First-principles data

initially bare 4H-SiC(11-20), after adsorbing 0.9 O per nm², 1.07 nm² cell; r2SCAN+rVV10 (remark: a rebuilt layer, which a real surface needn't reach; this coverage is unstable against its neighbours, or a lower structure was missed); mean Bader charge before the modification (surface Si bonded to 1 O of the added atoms) 2.84 e; mean Bader charge after the modification (surface Si bonded to 1 O of the added atoms) 2.98 e; mean length of the intact back bonds to C before the modification (surface Si bonded to 1 O of the added atoms) 1.840 Å; mean length of the intact back bonds to C after the modification (surface Si bonded to 1 O of the added atoms) 1.882 Å
rearranged bare monoclinic HfO₂(001) after adsorption of 11.4 HBr/nm², 1.05 nm² surface cell; r2SCAN+rVV10 (remark: a rebuilt layer, which a real surface needn't reach); mean Bader charge before the modification (lifted surface Hf bonded to 4 Br of the added atoms) 2.65 e; mean Bader charge after the modification (lifted surface Hf bonded to 4 Br of the added atoms) 2.44 e; mean length of the intact back bonds to O before the modification (lifted surface Hf bonded to 4 Br of the added atoms) 1.927 Å; mean length of the intact back bonds to O after the modification (lifted surface Hf bonded to 4 Br of the added atoms) 2.183 Å
hexagonal La₂O₃(0001), originally bare, with an adsorbed HF density of 1.7 nm⁻², 1.20 nm² surface cell; r2SCAN+rVV10 (remark: a rebuilt layer, which a real surface needn't reach); mean Bader charge before the modification (surface La bonded to 1 F of the added atoms) 2.08 e; mean Bader charge after the modification (surface La bonded to 1 F of the added atoms) 2.12 e; mean length of the intact back bonds to O before the modification (surface La bonded to 1 F of the added atoms) 2.519 Å; mean length of the intact back bonds to O after the modification (surface La bonded to 1 F of the added atoms) 2.541 Å
Si(111), with one OH on each top Si atom, after replacing 2.6 OH per nm² by F, 1.15 nm² cell; r2SCAN+rVV10; mean Bader charge before the modification (surface Si bonded to 1 F of the added atoms) 0.87 e; mean Bader charge after the modification (surface Si bonded to 1 F of the added atoms) 0.79 e; mean length of the intact back bonds to Si before the modification (surface Si bonded to 1 F of the added atoms) 2.351 Å; mean length of the intact back bonds to Si after the modification (surface Si bonded to 1 F of the added atoms) 2.346 Å
monolayer H-terminated Ge(111) (one H per top Ge atom) after uptake of a further 4.8 H atoms per nm², 1.25 nm² surface cell; r2SCAN+rVV10 (remark: a rebuilt layer, which a real surface needn't reach); mean Bader charge before the modification (surface Ge bonded to 1 H of the added atoms) 0.21 e; mean Bader charge after the modification (surface Ge bonded to 1 H of the added atoms) 0.52 e; mean length of the intact back bonds to Ge before the modification (surface Ge bonded to 1 H of the added atoms) 2.443 Å; mean length of the intact back bonds to Ge after the modification (surface Ge bonded to 1 H of the added atoms) 2.428 Å
reconstructed clean C54-TiSi₂(001) after adsorption of 3.8 N per nm², 1.57 nm² surface cell; r2SCAN+rVV10 (remark: a rebuilt layer, which a real surface needn't reach); mean Bader charge before the modification (surface Si bonded to 1 N of the added atoms) -0.59 e; mean Bader charge after the modification (surface Si bonded to 1 N of the added atoms) 0.55 e; mean length of the intact back bonds to Si, Ti before the modification (surface Si bonded to 1 N of the added atoms) 2.572 Å; mean length of the intact back bonds to Si, Ti after the modification (surface Si bonded to 1 N of the added atoms) 2.595 Å
initially bare rutile TiO2(110), after replacing 5.2 O per nm² by S, 1.15 nm² cell; r2SCAN+rVV10 (remark: sensitive to the slab's thickness); mean Bader charge before the modification (surface Ti bonded to 1 S of the added atoms) 2.33 e; mean Bader charge after the modification (surface Ti bonded to 1 S of the added atoms) 2.23 e; mean length of the intact back bonds to O before the modification (surface Ti bonded to 1 S of the added atoms) 1.963 Å; mean length of the intact back bonds to O after the modification (surface Ti bonded to 1 S of the added atoms) 1.927 Å
hydroxylated α-Al2O3(1-102), with 4.1 terminal OH and 4.1 bridging OH per nm², after adsorbing 3.3 HCl per nm², 1.22 nm² surface cell; r2SCAN+rVV10 (remark: the starting surface has a lower form); mean Bader charge before the modification (surface O bonded to 1 H of the added atoms) -1.70 e; mean Bader charge after the modification (surface O bonded to 1 H of the added atoms) -1.52 e; mean length of the intact back bonds to Al before the modification (surface O bonded to 1 H of the added atoms) 1.853 Å; mean length of the intact back bonds to Al after the modification (surface O bonded to 1 H of the added atoms) 1.963 Å